crystal & symmetry & case & theory & remark & formation energy [eV] \\
\hline
NbCr4Ga & F-43m & neutral Nb vacancy, 24-atom cell, from the pure elements & AM05 & doubtful: it includes the strain energy of another functional's geometry & 5.2 \\
Ba3Ti2MnO9 & P-3m1 & neutral Ti-on-Ba antisite (site 1 of 2), 45-atom cell, from the pure elements & vdW-DF2 & doubtful: it includes the strain energy of another functional's geometry & 3.6 \\
CaSn$_{2}$Sb & P4/mmm & neutral Sb$_\text{Sn}$ defect, 32-atom supercell, referenced to the pure elements & HSE06 & doubtful: it includes the strain energy of another functional's geometry & -0.1 \\
NbMnAu2 & P4/mmm & neutral Au vacancy, 32-atom cell, from the pure elements & r2SCAN & doubtful: it includes the strain energy of another functional's geometry & 1.4 \\
Mo3ReS6Se2 & Pmm2, #25 & neutral vacant molybdenum site (next to 2 S and 4 Se), 24-atom cell, from the pure elements & vdW-DF & doubtful: it includes the strain energy of another functional's geometry & 4.4 \\
BaCu$_{2}$Si & Pmmn & neutral Cu$_\text{i}$ defect, 32-atom supercell, referenced to the pure elements & r2SCAN & - & 1.5 \\
SrScPd2Al & I-4m2 & neutral O interstitial, 25-atom cell, from the pure elements & HSE06 & doubtful: it includes the strain energy of another functional's geometry & -3.8 \\
Nb$_{2}$MoCu & P4/mmm & neutral Mo$_\text{Nb}$ defect, 32-atom supercell, referenced to the pure elements & PBEsol & - & 0.4 \\
Ba$_{2}$Cu$_{2}$CoO$_{2}$S$_{2}$ & I4/mmm & neutral V$_\text{Cu}$ defect, 36-atom supercell, referenced to the pure elements & r2SCAN & - & 0.0 \\
Zn$_{3}$Ga$_{3}$Al & R$\bar{3}$ & neutral He$_\text{i}$ defect, 28-atom supercell, referenced to the pure elements & PBEsol+D3(BJ) & doubtful: it includes the strain energy of another functional's geometry & 2.0 \\
Zr4PtAg & P4/mmm & neutral Zr-on-Ag antisite, 24-atom cell, from the pure elements & HSE06 & doubtful: it includes the strain energy of another functional's geometry & 1.3 \\
Ba$_{3}$Sc$_{2}$WO$_{9}$ & P$\bar{3}$m1 & neutral Sc$_\text{i}$ defect, 30-atom supercell, referenced to the pure elements & HSE06 & doubtful: it includes the strain energy of another functional's geometry & 3.4 \\